Simulation summary

Compound; Space group; System; Theory; Remark; Result
TaFeCoGa; F-43m; (111) surface, ending in Ga over Co; r2SCAN; -; work function 4.82 eV
Cu2ZrTe2S; C2/m; (40-1) surface, ending in Te over half a plane of Cu and Te, from the bulk band edges; r2SCAN; -; ionization energy 4.54 eV
Ag₂GaBS₄; #82; S-on-Ga antisite, Δμ at the growth limit of lowest defect ΔHf; r2SCAN with HSE06 band edges; -; formation energy with Fermi level in mid gap 1.78 eV
Ca₂TiO₄; #62; Al atom occupying a Ti lattice site; r2SCAN with HSE06 band edges; further charges may be stable; "zero phonon line (electron capture at charge 0) 3.87 eV; relaxation energy (electron capture at charge 0) 1.20 eV; mean phonon energy (electron capture at charge 0) 59 meV; lower bound on the Huang Rhys factor (electron capture at charge 0) 20.5; classical barrier to nonradiative capture (electron capture at charge 0) 1.48 eV; emission peak if radiative (electron capture at charge 0) 2.67 eV"
TiS₃(100); #11; S termination above S and Ti, from the bulk band edges; r2SCAN+rVV10; -; ionization energy 5.38 eV
RhF₄; #14; -; HSE06; -; calculated layer band gap 1.76 eV
wurtzite-derived Zn₂PN₃(100); -; Zn termination above N; r2SCAN; -; surface energy 1.40 J/m2
Mn₂CoSn(001); #44; MnSn termination above Co; r2SCAN; -; work function 4.34 eV
apatite-type Ba₅V₃O₁₂F; -; Pm atom occupying a Ba lattice site, Wyckoff position 4f (1/3, 2/3, 0.0); r2SCAN with HSE06 band edges; further charges may be stable; "unpaired electrons outside 4f shells (charge +1) 0.00; unpaired electrons outside 4f shells (charge 0) 1"
BaMg₂Sb₂; #164; vacancy on the Sb sublattice; r2SCAN+rVV10 with HSE06 band edges; further charges may be stable; "transition level above valence band (+2/+1) 0.18 eV; transition level below conduction band (+2/+1) 1.18 eV; transition level above valence band (+1/0) 1.34 eV; transition level below conduction band (+1/0) 0.02 eV"
SrV(PO₄)₂(001); #12; a half layer of Sr termination above O, from the bulk band edges; r2SCAN+U; -; electron affinity 2.72 eV
Ag₂CdSiTe₄; #121; Te-on-Cd antisite; HSE06; further charges may be stable; "transition level above valence band (0/-2) 1.01 eV; transition level below conduction band (0/-2) 0.10 eV"